Simulation summary

Q: What does GGA-PBEsol give for ε-cobalt monosilicide?
A: The lowest zone-centre optic mode frequency (negative when imaginary) is 202.9 1/cm.

Q: What does rigid-ion Morse (force field) give for TiSiO4 [Cmmm] (+1.6% biaxial strain in the (010) plane, other dimensions held)?
A: The lowest zone-centre optic mode frequency (negative when imaginary) is -129.2 1/cm.

Q: What does GGA-PBEsol give for NiW₃ [Fm3̄m]?
A: The lowest zone-centre optic mode frequency (negative when imaginary) is 103.5 1/cm.

Task: estimate the PET-OMat-S+D3(BJ) (machine-learned potential) result for NaScTe₂ [I4/mcm].
Answer: lowest zone-centre optic mode frequency (negative when imaginary) 33.03 1/cm

Q: What does PET-OMat-S (machine-learned potential) give for LaNiIn₂ [Cmmm]?
A: The lowest zone-centre optic mode frequency (negative when imaginary) is 34.59 1/cm.

Q: What does rigid-ion Morse (force field) give for rutile tin dioxide (at 4 GPa)?
A: The lowest zone-centre optic mode frequency (negative when imaginary) is 160.5 1/cm.

Q: What does SevenNet-l3i5 (machine-learned potential) give for RuTiCN [P3m1]?
A: The lowest zone-centre optic mode frequency (negative when imaginary) is -60.38 1/cm.

Q: What does r2SCAN meta-GGA give for CsH2PO4 [P21/m] (-1.5% uniaxial strain along [001])?
A: The lowest zone-centre optic mode frequency (negative when imaginary) is -767.1 1/cm, the relative permittivity ε_r (electronic contribution, averaged over directions) is 2.344 and the n_avg (long-wavelength limit, mean over directions) is 1.531.
When unstrained CsH2PO4 (P21/m) is measured, the refractive index is 1.508 (at 589 nm, least principal value, optical microscopy).

Q: What does PET-OMat-S+D3(BJ) (machine-learned potential) give for InGaTe2 [P63mc]?
A: The lowest zone-centre optic mode frequency (negative when imaginary) is 18.78 1/cm.

Q: What does MACE-MPA-0 (machine-learned potential) give for Cu3Zn2O5 [R-3m]?
A: The lowest zone-centre optic mode frequency (negative when imaginary) is -160.0 1/cm.

Q: What does GFN1-xTB (tight binding) give for NbMo₃S₄Se₄ [P3m1]?
A: The lowest zone-centre optic mode frequency (negative when imaginary) is 11.23 1/cm.

Task: estimate the Stillinger-Weber (force field) result for HgZn₅SeTe₅ [P3m1].
Answer: lowest zone-centre optic mode frequency (negative when imaginary) 26.38 1/cm

Q: What does GGA-PBE give for Ru3Sb [Pm-3m]?
A: The lowest zone-centre optic mode frequency (negative when imaginary) is 40.50 1/cm.

Task: estimate the MACE-MPA-0 (machine-learned potential) result for magnesium metaphosphate [P4₂/mnm].
Answer: lowest zone-centre optic mode frequency (negative when imaginary) 156.8 1/cm

Q: What does PET-OMat-S (machine-learned potential) give for CuPdNiZn [F4̄3m]?
A: The lowest zone-centre optic mode frequency (negative when imaginary) is 161.2 1/cm.

Task: estimate the PET-MAD-S 1.6+D3(BJ) (machine-learned potential) result for HgCdSeTe [R3m].
Answer: lowest zone-centre optic mode frequency (negative when imaginary) 23.79 1/cm